A small electron polaron in C18H18Br2N2 (P21/c) was studied in r2SCAN+rVV10, where its energy gain of the trapped state over the delocalized state equals 0.07 eV, its trap level below the conduction band edge equals 0.27 eV and its structural distortion energy ΔE_dist equals 0.20 eV.